1. Ti(CH$_{3}$)Cl$_{3}$/SiH$_{3}$CH$_{3}$ thermal ALD process for TiSi$_{2}$ on Si-terminated C49 TiSi$_{2}$(021) (a < c < b setting), doses: 10 Pa for 2 s then 100 Pa for 10 s, with 5 s purges: a mean-field microkinetic model on RPBE//rev-vdW-DF2 (worse than guessing on published processes) (remark: this model missed its lab check; the model has no sink for the precursor's carbon, so any that stays limits growth; saturation is unsure, as dense layers rebuild the surface; no growth of TiSi2; that may be false, as this functional puts deposition too far uphill) net growth per cycle of silicon at a deposition temperature of 100 °C 0.00 atoms/nm², net growth per cycle of titanium at a deposition temperature of 100 °C 0.00 atoms/nm², net growth per cycle of silicon at a deposition temperature of 200 °C 0.00 atoms/nm², net growth per cycle of titanium at a deposition temperature of 200 °C 0.00 atoms/nm², net growth per cycle of silicon at a deposition temperature of 300 °C 0.0052 atoms/nm², net growth per cycle of titanium at a deposition temperature of 300 °C 0.00 atoms/nm²
2. thermal ALD of TiSi on Si-terminated TiSi(210) (axes b < c < a) from Ti(N(CH3)2)3Cp, then SiH3CH3, doses: 10 Pa for 2 s then 100 Pa for 10 s, with 5 s purges: a mean-field microkinetic model on r2SCAN+rVV10//rev-vdW-DF2 (worse than guessing on published processes) (remark: this model missed its lab check; the model has no sink for the precursor's carbon, so any that stays limits growth; no growth of TiSi, with solid SiC favoured; that may be false, as this functional puts deposition too far uphill; not yet steady) net growth per cycle of silicon at a deposition temperature of 200 °C 0.028 atoms/nm², net growth per cycle of titanium at a deposition temperature of 200 °C 0.014 atoms/nm²
3. thermal ALD, film: Ti$_{5}$Si$_{3}$, starting surface: Ti$_{5}$Si$_{3}$(0001), mixed Si/Ti termination, pulse sequence: TiF$_{4}$, SiH$_{4}$, doses: 10 Pa for 2 s then 100 Pa for 10 s, with 5 s purges: a mean-field microkinetic model on optB88-vdW//rev-vdW-DF2 (worse than guessing on published processes) (remark: this model missed its lab check; some by-products' volatility is assumed; no growth of Ti5Si3; that may be false, as this functional puts deposition too far uphill) net growth per cycle of silicon at a deposition temperature of 200 °C 0.080 atoms/nm², net growth per cycle of titanium at a deposition temperature of 200 °C 0.086 atoms/nm²
4. thermal ALD of CoSi2 on Si-terminated CoSi2(111) from Co(CO)3(NO), then SiH2I2, doses: 10 Pa for 2 s then 100 Pa for 10 s, with 5 s purges: a mean-field microkinetic model on optB88-vdW//rev-vdW-DF2 (worse than guessing on published processes) (remark: this model missed its lab check; the model has no sink for the precursor's carbon, so any that stays limits growth; saturation is unsure, as dense layers rebuild the surface; no growth of CoSi2, with solid Si3N4 favoured; that may be false, as this functional puts deposition too far uphill) net growth per cycle of silicon at a deposition temperature of 200 °C 0.0076 atoms/nm², net growth per cycle of cobalt at a deposition temperature of 300 °C 0.00 atoms/nm², net growth per cycle of silicon at a deposition temperature of 300 °C 0.00 atoms/nm²
5. ZrSi$_{2}$ thermal ALD on ZrSi$_{2}$(021), Si-terminated (axes c < a < b), ZrI$_{4}$ dose followed by Si$_{3}$H$_{8}$ dose, doses: 10 Pa for 2 s then 100 Pa for 10 s, with 5 s purges: a mean-field microkinetic model on RPBE//rev-vdW-DF2 (worse than guessing on published processes) (remark: this model missed its lab check; some by-products' volatility is assumed; no growth of ZrSi2; that may be false, as this functional puts deposition too far uphill) net growth per cycle of silicon at a deposition temperature of 400 °C 0.0079 atoms/nm², net growth per cycle of zirconium at a deposition temperature of 400 °C 0.0079 atoms/nm²
6. IrSi thermal ALD (IrH(PF$_{3}$)$_{4}$ → SiH$_{2}$I$_{2}$ pulse sequence) on IrSi(011) (Si-terminated, b < a < c), doses: 10 Pa for 2 s then 100 Pa for 10 s, with 5 s purges: a mean-field microkinetic model on rev-vdW-DF2 (worse than guessing on published processes) (remark: this model missed its lab check; growth from the precursor alone may be false; some by-products' volatility is assumed; saturation is unsure, as dense layers rebuild the surface; no growth of IrSi, with solid SiP favoured; that may be false, as this functional puts deposition too far uphill) net growth per cycle of silicon at a deposition temperature of 400 °C 0.0066 atoms/nm²